{"formula": "CoSi2 (cobalt disilicide)", "sg": "Fm-3m, No. 225", "case": "O trapped at a vacancy of Co, O next to 2 Si, including the vacancy's formation, O taken from H2O with release of H2, removed Co referred to the pure element", "xc": "PBEsol on rescaled r²SCAN geometries", "remark": "not checked against measurements", "solution energy (without zero-point energy) [eV]": 2.79, "solution energy (with zero-point energy from r2SCAN) [eV]": 2.57}
{"formula": "Mo3Al", "sg": "Pm-3n", "case": "Cu on Al's site, rich limits set by the pure elements or spontaneous vacancies, ignoring other compounds", "xc": "RPBE on r²SCAN geometries", "remark": "not checked against measurements", "solution energy (Mo-rich, Cu from bulk Cu) [eV]": 0.43, "solution energy (Al-rich, Cu from bulk Cu) [eV]": 1.36}
{"formula": "Al (aluminum)", "sg": "Fm-3m, No. 225", "case": "Si_{Al}", "xc": "r2SCAN meta-GGA", "remark": "not checked against measurements", "solution energy (against bulk Si) [eV]": 0.60}
{"formula": "interstitial Sb in phosphosilicate glass, one P to every eight Si", "case": "charge +2, Fermi level at mid-gap, mean over cells' lowest sites", "xc": "PBEsol on r²SCAN geometries", "remark": "not checked against measurements; the glass is a bond-switching model", "solution energy (against bulk Sb) [eV]": 3.90, "solution energy (against a free Sb atom) [eV]": 0.80}
{"formula": "Pd2Si (palladium silicide)", "sg": "P-62m, No. 189", "case": "B trapped at a vacancy of Pd, the lowest of the inequivalent Pd sites, B next to 2 Si and 4 Pd, including the vacancy's formation, B taken from α-rhombohedral B, removed Pd referred to the pure element", "xc": "PBEsol on rescaled r²SCAN geometries", "remark": "not checked against measurements; a site further from the vacancy may bind it more", "solution energy (without zero-point energy) [eV]": 2.77}
{"formula": "RuSi (ruthenium monosilicide)", "sg": "Pm-3m, No. 221", "case": "Mn_{Ru}", "xc": "optB86b-vdW on r²SCAN geometries", "remark": "not checked against measurements", "solution energy (against bulk Mn and bulk Ru) [eV]": 0.35}
{"formula": "ZrSi2 (zirconium disilicide)", "sg": "Cmcm, No. 63", "case": "Na_{Si}, the lowest of the inequivalent sites, rich limits set by the pure elements or spontaneous vacancies, ignoring other compounds", "xc": "optB86b-vdW on r²SCAN geometries", "remark": "not checked against measurements", "solution energy (Zr-rich, Na from bulk Na) [eV]": 0.84, "solution energy (Si-rich, Na from bulk Na) [eV]": 1.84}
{"formula": "Ni2Si", "sg": "Pnma", "case": "Ga on Ni's site, the lowest of the inequivalent sites", "xc": "optB86b-vdW on r²SCAN geometries", "remark": "not checked against measurements", "solution energy (against bulk Ga and bulk Ni) [eV]": 1.66}